Simulation summary

1. Hf2TiFe6Sn3 (Immm): r2SCAN heat of formation -0.04 eV atom⁻¹
2. TiVGe (I4/mmm): r2SCAN heat of formation -0.64 eV atom⁻¹
3. GeO2 (Pna2_1): PBEsol heat of formation -1.70 eV atom⁻¹ [measured: GeO2 (phase not stated): formation enthalpy = -580 kJ/mol, or -2.004 eV/atom (298 K)]
4. HgIn2Se4 (P-42m): HSE06 heat of formation -0.58 eV atom⁻¹